DFT results

HISS run on Ca6Cu2N4SO (space group I4/mmm) (remark: doubtful: it includes the strain energy of another functional's geometry) finished: energy of mixing from Ca3CuN2O and Ca3CuN2S in the P4/mmm structure = 49.10 meV/atom